Task: estimate the PBEsol result for B6C6LaSc (R3m, rhombohedral).
Answer: electronic DOS in a window of about ±0.4 eV centered on the Fermi energy 0.240 states/eV per atom

Task: estimate the PBEsol result for Ir2O8RuW (Pmmm, orthorhombic).
Answer: electronic DOS in a window of about ±0.4 eV centered on the Fermi energy 0.472 states/eV per atom

Q: What does PBE give for Ge5Sb8Si (Pm, monoclinic)?
A: The electronic DOS in a window of about ±0.4 eV centered on the Fermi energy is 0.373 states/eV per atom.

Q: What does r2SCAN give for EuSr (Cmmm, orthorhombic) (under +4.5% shear between [010] and [001])?
A: The electronic DOS in a window of about ±0.4 eV centered on the Fermi energy is 1.483 states/eV per atom and the largest atomic spin magnetic moment is 7.296 μB.

Q: What does PBEsol give for NbS6Se2Sn3 (Cm, monoclinic) (remark: doubtful)?
A: The electronic DOS in a window of about ±0.4 eV centered on the Fermi energy is 0.279 states/eV per atom.

Task: estimate the PBE result for O4TiW (Pnc2, orthorhombic) (-2.4% [100] uniaxial strain).
Answer: electronic DOS in a window of about ±0.4 eV centered on the Fermi energy 0.624 states/eV per atom, strain energy 4.684 meV/atom and uniaxial normal stress (compression negative) -6.037 GPa

Q: What does PBE give for CoGa3 (P42/mnm, tetragonal)?
A: The electronic DOS in a window of about ±0.4 eV centered on the Fermi energy is 0.389 states/eV per atom.

Q: What does PBEsol give for Ge6HfMn6 (P6/mmm, hexagonal)?
A: The electronic DOS in a window of about ±0.4 eV centered on the Fermi energy is 0.590 states/eV per atom, the spin polarization near the Fermi level is 7.70 % and the largest atomic spin magnetic moment is 1.954 μB.

Task: estimate the LDA result for CuGaSe2 (Pmn21).
Answer: electronic DOS in a window of about ±0.4 eV centered on the Fermi energy 0.082 states/eV per atom and energy relative to the I-42d ordering 60.06 meV/atom

Q: What does PBE give for Re2S7SeW2 (P3m1, trigonal)?
A: The electronic DOS in a window of about ±0.4 eV centered on the Fermi energy is 0.388 states/eV per atom.

Task: estimate the r2SCAN result for Bi2CsLaO7 (P4/mmm, tetragonal) (in the CsLaNb2O7 lattice) (remark: doubtful).
Answer: electronic DOS in a window of about ±0.4 eV centered on the Fermi energy 0.046 states/eV per atom

Task: estimate the PBE result for LiMn2S4 (I41/amd, tetragonal) (in the LiMn2Se4 lattice) (remark: doubtful).
Answer: electronic DOS in a window of about ±0.4 eV centered on the Fermi energy 0.487 states/eV per atom and spin polarization near the Fermi level 73.90 %

Task: estimate the PBE result for O8V3W (Pmmm, orthorhombic) (under +2.25% shear between [010] and [001]).
Answer: electronic DOS in a window of about ±0.4 eV centered on the Fermi energy 0.511 states/eV per atom, spin polarization near the Fermi level 72.13 %, largest atomic spin magnetic moment 1.553 μB, strain energy 0.817 meV/atom and τ 1.118 GPa

Task: estimate the r2SCAN result for Fe3Li3NbO8 (R-3m, rhombohedral).
Answer: electronic DOS in a window of about ±0.4 eV centered on the Fermi energy 0.250 states/eV per atom, spin polarization near the Fermi level -100 % and largest atomic spin magnetic moment 3.972 μB

Task: estimate the LDA result for HfN3TiZr (P-3m1, trigonal) (ordering with P-3m1 symmetry, 33% of pairs unlike).
Answer: electronic DOS in a window of about ±0.4 eV centered on the Fermi energy 0.336 states/eV per atom

Q: What does PBE+SOC give for CHf3N2 (P2/m, monoclinic)?
A: The electronic DOS in a window of about ±0.4 eV centered on the Fermi energy is 0.249 states/eV per atom.

Task: estimate the PBEsol result for Hf3Si5Ti2Zr2 (C2, monoclinic) (under 1.5 GPa).
Answer: electronic DOS in a window of about ±0.4 eV centered on the Fermi energy 0.696 states/eV per atom

Q: What does PBEsol give for Ru2CoPdSi8 (R3m)?
A: The electronic DOS in a window of about ±0.4 eV centered on the Fermi energy is 0.366 states/eV per atom.

Task: estimate the PBEsol result for F3S5Zn4 (Imm2, orthorhombic) (in the Ni4S5F3 lattice).
Answer: electronic DOS in a window of about ±0.4 eV centered on the Fermi energy 0.223 states/eV per atom

Q: What does WC give for Ru2PtAg (P3m1) (+3% biaxial strain in the (0001) plane, other dimensions held)?
A: The electronic DOS in a window of about ±0.4 eV centered on the Fermi energy is 0.776 states/eV per atom.

Q: What does LDA give for SSe7V4 (P3m1, trigonal) (in the Nb4SSe7 lattice)?
A: The electronic DOS in a window of about ±0.4 eV centered on the Fermi energy is 0.662 states/eV per atom, the spin polarization near the Fermi level is -15.21 % and the largest atomic spin magnetic moment is 0.685 μB.

Q: What does PBE give for La2Ni5Cu5 (Amm2) (-3% biaxial strain in the (001) plane)?
A: The electronic DOS in a window of about ±0.4 eV centered on the Fermi energy is 0.528 states/eV per atom, the strain energy is 16.52 meV/atom and the mean in-plane normal stress in the tension-positive convention is -5.897 GPa.

Q: What does PBEsol give for CoFePt2 (P4/mmm, tetragonal) (remark: not the ground state)?
A: The electronic DOS in a window of about ±0.4 eV centered on the Fermi energy is 1.243 states/eV per atom and the largest atomic spin magnetic moment is 2.963 μB.

Q: What does LDA give for Cu7In4Ni (P-3m1, trigonal)?
A: The electronic DOS in a window of about ±0.4 eV centered on the Fermi energy is 0.266 states/eV per atom.